Calculated properties

TaW2VP4 (#187) by WC (remark: doubtful: it includes the strain energy of another functional's geometry) → formation enthalpy -0.72 eV per atom
Ni2Al3 (#139) by PBEsol+DMFT → largest persistent d-electron local moment in the paramagnet 0.000 μ_B, largest instantaneous d-shell magnetic moment 0.926 μ_B, quasi-particle mass in units of the bare band mass 1.101